Computed values

Formula	Space group	Method	Electron mass in the lightest direction [mₑ]	Electron mass in the heaviest direction [mₑ]	Density-of-states mass of the electrons [mₑ]	Electrons' distance to the next band at their edge [eV]	Electrons' least distance to the next band, among the states near their edge [eV]	Distance from the electrons' edge to the other spin's [eV]
Sr3Zr2O7	I4/mmm	a calculation of effective masses (r2SCAN on HSE06's structure, without spin-orbit coupling)	0.38	45.46	1.08	0.20	0.15	0.00